compound	case	functional	remark	distance between Bi and its 3 nearest Si neighbours [Å]	Bi–Si bond-stretching force constant (3 nearest Si neighbours) [eV/Å²]	separation between bismuth and its 4th closest neighboring silicon atom [Å]	spring constant along the line from bismuth to the 4th closest silicon atom [eV/Å²]
4H-silicon carbide	bismuth atom occupying a carbon lattice site, polytype 4H, h site of the C sublattice, defect charge +1	PBEsol	from a small supercell, whose images affect the defect strongly	2.34	17.7	2.36	16.0